Simulation summary

Tb2BiO2 (I4/mmm) ((100) biaxial strain, ε = +1.5%) was studied in PBE, where its total magnetic moment per atom equals 2.37 Bohr magnetons per atom.
Within rev-vdW-DF2, Lu2Ge2O5 (P-3m1) is found to have an electron effective mass of 0.37 m₀.
Within PBEsol, Mg2Cd2Te3Se (C2) ((001) biaxial strain, ε = -1%) is found to have an electron effective mass of 0.13 m₀.
Within PBEsol, wurtzite GaAs (P63mc) ((0001) biaxial strain, ε = +1.5%) is found to have a strain energy of 5.044 meV atom⁻¹ and an average in-plane normal stress (+ tensile, − compressive) of 2.321 GPa.
t-HfO2 ((001) biaxial strain, ε = +2%) was studied in optB88-vdW, where its strain energy equals 15.44 meV atom⁻¹ and its average in-plane normal stress (+ tensile, − compressive) equals 10.99 GPa.
FeSb2 (Pnnm) (lattice parameters set to RuSb2 values) was studied in TPSS, where its total magnetic moment per atom equals 0.27 Bohr magnetons per atom.
SiGe (Pmma) (-2.4% uniaxial strain along [001]) was studied in PBEsol, where its unit-cell edge length a equals 3.953 angstrom, its b lattice parameter equals 3.964 angstrom, its lattice parameter c equals 5.419 angstrom, its mass per unit volume equals 3.940 g/cm³, its mean nearest-neighbour distance equals 2.381 angstrom and its shortest Ge–neighbor distance in the first coordination shell equals 2.399 angstrom.
Within PBE+U, Eu2Pt5Pd2In16 (Cmmm) is found to have a total magnetic moment per atom of 0.58 Bohr magnetons per atom.
Within PBEsol, ordered Ge0.25Si0.75 (P3m1) is found to have a unit-cell edge length a of 3.870 angstrom, a lattice parameter c of 6.395 angstrom, a mass per unit volume of 3.140 g/cm³ and a mean nearest-neighbour distance of 2.371 angstrom.
Within PBEsol, a two-dimensional structure of SnPtS4 (uniaxial ε = +1% along the shortest lattice translation) is found to have an EA of 4.88 eV.
SiSSe (P3m1) was studied in PBE+D3(BJ), where its volume per atom equals 19.3 A^3/atom.
Within r2SCAN+rVV10, W2MoReSe8 (Pmm2) is found to have an E_f of -0.53 eV per atom.
Within GW (G₀W₀@LDA), AlBN2 (P3m1) is found to have a computed Eg of 5.75 eV.
Within r2SCAN, TiTa3NbC5 (R3m) ([0001] axis strained by -3%, remaining dimensions unchanged) is found to have a computed Eg of 0.00 eV.
Within PBEsol, Ti2N2O (Cc) is found to have a volume per atom of 10.3 A^3/atom.
MoSi2-type Au2Al (I4/mmm) (-2% uniaxial strain along [001]) was studied in PBEsol, where its computed Eg equals 0.00 eV. Experimentally, unstrained Au2Al (phase not stated) has a band gap of 0 eV (metallic, no gap).